Task: estimate the r2SCAN+rVV10 result for a T-phase (P42/nmc) Hf₀.₅Zr₀.₅O₂ (100) film with 8 layers of metal ions and vacuum on both sides (indexed on a 3.6 × 3.6 × 5.2 Å cell, Hf and Zr in alternate planes, in-plane lattice relaxed, with areas as cut, bare) (remark: not checked against measurements; the film left that phase as it relaxed, and what it became depends on the search; the k-mesh can miss a band edge).
Answer: energy from the valence band maximum to the vacuum level (average of both surfaces) 6.85 eV, depth of the conduction band minimum below the vacuum level, averaged over both faces 2.42 eV and calculated energy gap (counting any surface states) 4.43 eV

Task: estimate the one-shot HSE06 on r2SCAN+rVV10 orbitals and geometries result for a free-standing (001) film of 8 cation layers cut from polar orthorhombic (Pca21) ZrO2 (polar axis c, with 2 H2O taken up on each face and 1 × (H⁺ taken off on the positive face and H⁺ added on the negative face) per 27 Å² cell) (remark: not checked against measurements; sensitive to the arrangement of H; the k-mesh can miss a band edge).
Answer: ionization energy at the positive polar face 6.80 eV, ionisation energy I of the surface with negative bound charge 6.15 eV, electron affinity of the positive polar surface 1.38 eV, electron affinity of the negative polar surface 0.72 eV and calculated energy gap (counting any surface states) 5.43 eV

Q: What does r2SCAN+rVV10 give for a free-standing (001) film of 6 cation layers cut from anatase (I41/amd) TiO2 (2×2 cell, with 6 H2O taken up on each face per 57 Å² cell) (remark: the same calculation in HSE06 missed its lab check; some molecules are loosely bound and turn easily; sensitive to the arrangement of H; the k-mesh can miss a band edge)?
A: The bulk-referenced ionization potential on the side with the higher vacuum level is 6.33 eV and the ionisation potential from the bulk valence band maximum at the lower-vacuum-level face is 6.27 eV.

Q: What does r2SCAN+rVV10 give for a T-phase (P42/nmc) HfO₂ (100) film with 5 layers of metal ions and vacuum on both sides (indexed on a 3.6 × 3.6 × 5.2 Å cell, bare) (remark: not checked against measurements; the k-mesh can miss a band edge)?
A: The energy from the valence band maximum to the vacuum level (average of both surfaces) is 5.39 eV, the depth of the conduction band minimum below the vacuum level, averaged over both faces is 1.69 eV and the calculated energy gap (counting any surface states) is 3.70 eV.

Task: estimate the one-shot HSE06 on r2SCAN+rVV10 orbitals and geometries result for a wurtzite ZnO (0001) slab model (space group P63mc, 6 cation layers, no substrate) (2×2 cell, with 2 × (NH2⁻ added on the positive face and H⁺ added on the negative face) per 36 Å² cell) (remark: not checked against measurements; sensitive to the arrangement of H; the k-mesh can miss a band edge).
Answer: ionization energy at the positive polar face 5.68 eV, ionisation energy I of the surface with negative bound charge 5.88 eV, electron affinity of the positive polar surface 2.94 eV, electron affinity of the negative polar surface 3.14 eV and calculated energy gap (counting any surface states) 2.74 eV

Task: estimate the r2SCAN+rVV10 result for an unsupported (11-20) slab of corundum-type α-Al₂O₃ (space group R-3c) containing 6 cation layers (indexed on a 4.8 × 4.8 × 13.0 Å cell, with 2 H2O taken up on each face per 36 Å² cell) (remark: the same calculation in HSE06 missed its lab check; sensitive to the arrangement of H; the k-mesh can miss a band edge).
Answer: ionization energy from the bulk VBM averaged over both surfaces 6.50 eV

Task: estimate the one-shot HSE06 on r2SCAN+rVV10 orbitals and geometries result for a free-standing (01-12) film of 10 cation layers cut from α (corundum, R-3c) Ga2O3 (indexed on a 5.0 × 5.0 × 13.4 Å cell, bare) (remark: this method missed its lab check; the k-mesh can miss a band edge).
Answer: ionization energy from the bulk VBM averaged over both surfaces 8.11 eV

Task: estimate the one-shot HSE06 on r2SCAN+rVV10 orbitals and geometries result for a free-standing rutile (P42/mnm) SnO₂(001) slab with 3 cation layers (bare) (remark: not checked against measurements; the k-mesh can miss a band edge).
Answer: energy from the valence band maximum to the vacuum level (average of both surfaces) 7.37 eV